ordered Ge0.5SiSn0.5C in Cm, monoclinic by PET-OMat-S (machine-learned potential) -> lowest q = 0 optical phonon frequency ν_opt (minus sign if imaginary) 111.3 cm⁻¹